We ran transition-state theory on ωB97M-V//r2SCAN+rVV10 on the reaction nPrCOOH → C4H7O2* + H* (by O-H scission, opening one of the surface's Si-O bonds; nPrCOOH = butanoic acid) on methylated amorphous SiO2 (a model of SiOCH), with 2.8 Si-CH3 and 1.4 OH per nm² (1.45 nm² cell, gas at 10 Pa) (remark: r2SCAN+rVV10 missed its lab check on sticking probabilities; one patch of a glass that a learned potential made; the slab may have a lower form; with estimated vibrations) and found that its base-10 logarithm of the unimolecular rate constant from the adsorbed state in s⁻¹ at 250 °C is -3.9.